Calculated properties

formula  symmetry  case  theory  surface energy [J/m²]
Tb6Ni2Ga  Immm  (011) surface, no spin  r2SCAN  1.14
Fe6Ge2B  P-62m  (21-30) surface  r2SCAN  1.80